First-principles data

Within DFT (PBEsol), a RbLi2YCl6(11-20) slab [R-3, #148] (thickness t = 13.0 Å) is found to have an ionization potential of 7.3 eV.
A 2D sheet of TiS2 [R3m, #160] (1 ML) was studied in rev-vdW-DF2, where its ionization potential equals 6.9 eV.
a KH2MnPO5(100) slab [Pmn2_1, #31] (thickness t = 8.5 Å) was studied in LDA+U (remark: not the ground state), where its ionization potential equals 5.5 eV.
Within DFT (PBEsol), the (110) surface of SnSSe [F-43m] (9.4 Å film) is found to have an ionization potential of 5.5 eV.
A (010) film of Cd2HgTe3 (about 14 Å thick ({110} on the underlying cubic axes), with S for the outermost Te) was studied in HSE06 hybrid DFT, where its ionization potential equals 5.6 eV.
A 2D sheet of AsNbO4 [P-1, #2] (layer count 2) was studied in MS-B86bl, where its ionization potential equals 6.3 eV.
A 2D sheet of MgSn2O3 [Pmm2, #25] (layer count 2) was studied in rev-vdW-DF2 (remark: doubtful), where its ionization potential equals 3.5 eV.
a BaMgO2(100) slab [P4/nmm, #129] (thickness t = 9.8 Å) was studied in r2SCAN meta-GGA, where its ionization potential equals 4.2 eV.
Within HSE06 hybrid DFT, the (100) surface of RbIO2F2 [Pca21] (4.2 Å film) is found to have an ionization potential of 7.8 eV.
Within optB88-vdW, a SrScCuTe3(010) slab [P2_1/m, #11] (thickness t = 8.4 Å) is found to have an ionization potential of 4.8 eV.
The (010) surface of Ga3AlAs2Sb2 [Cm] (10.5 Å film) was studied in sX-LDA, where its ionization potential equals 5.2 eV.
a MgSbSe2I(100) slab [C2/m, #12] (thickness t = 6.6 Å) was studied in DFT (PBEsol), where its ionization potential equals 5.4 eV.
The (100) surface of In2AlN2As [Imm2] (5.5 Å film) was studied in SOGGA, where its ionization potential equals 5.1 eV.
Within vdW-DF-cx, a PbSnS2(100) slab [Pmmn, #59] (thickness t = 4.1 Å) is found to have an ionization potential of 4.9 eV.
Within DFT (PBEsol), a neutral Cl-on-Au antisite in a sheet of AgAuCl4 (36-atom cell) is found to have an ionization potential of 6.6 eV.
Within HISS, the (10-10) surface of CaZnO2 [P3121] (11.0 Å film) is found to have an ionization potential of 6.3 eV.
Within HISS, the (010) surface of CaMg2S3 [Immm] (8.1 Å film) is found to have an ionization potential of 6.2 eV.
a Ga3AlN2P2(11-20) slab [R3m, #160] (thickness t = 8.8 Å) was studied in r2SCAN meta-GGA, where its ionization potential equals 5.3 eV.
Within LAK, the (110) surface of MgSO4 [I41/amd] (11.6 Å film) is found to have an ionization potential of 8.5 eV.
Within HSE06+D3, a 2D sheet of ZrSn2S2Se4 [Cm, #8] (1 ML) (remark: doubtful) is found to have an ionization potential of 6.6 eV.
Within HSE06 hybrid DFT, a KFeMo2O8(10-10) slab [P-3m1, #164] (thickness t = 9.8 Å) is found to have an ionization potential of 6.4 eV.
Within DFT (PBEsol), a Sc5Ga2N7(100) slab [C2/m, #12] (thickness t = 9.8 Å) (remark: doubtful: this method may have relaxed the cell to another structure than the given one) is found to have an ionization potential of 4.9 eV.
Measurements on ZnTe (F-43m) find an ionisation energy of 5.79 eV. Within DFT (PBEsol), the (11-20) surface of ZnTe [P6422] (11.4 Å film) is found to have an ionization potential of 4.7 eV.
a K4MgCdSn2(11-20) slab [P-6m2, #187] (thickness t = 10.4 Å) was studied in r2SCAN+rVV10, where its ionization potential equals 2.9 eV.
Within HSE06 hybrid DFT, a HgZn4S2Te3(010) slab [Cm, #8] (thickness t = 8.3 Å) is found to have an ionization potential of 5.9 eV.
Within HSE12s, a Zr2CoS4(010) slab [Cm, #8] (thickness t = 3.6 Å) (remark: doubtful: this k-mesh is coarse for a metal) is found to have an ionization potential of 5.2 eV.
A (100) slab of K2NaScF6 (≈12 Å thick, F → H substitution at the outermost F sites) was studied in r2SCAN meta-GGA, where its ionization potential equals 5.0 eV.
Within HISS, the (110) surface of Fr2RbLuF6 [Fm-3m] (6.8 Å film) is found to have an ionization potential of 8.9 eV.
The (010) surface of Ga3AlBAs5 [Cm] (5.8 Å film) was studied in WC, where its ionization potential equals 5.1 eV.
an In4GaAsSb4(010) slab [Imm2, #44] (thickness t = 9.0 Å) was studied in DFT (PBEsol), where its ionization potential equals 4.5 eV.
A 2D sheet of ZrSSe [P2/m, #10] (1 ML) was studied in r2SCAN+rVV10, where its ionization potential equals 6.2 eV.
a LaAuO(101) slab [P4/nmm, #129] (thickness t = 7.0 Å) was studied in DFT (PBEsol), where its ionization potential equals 4.0 eV.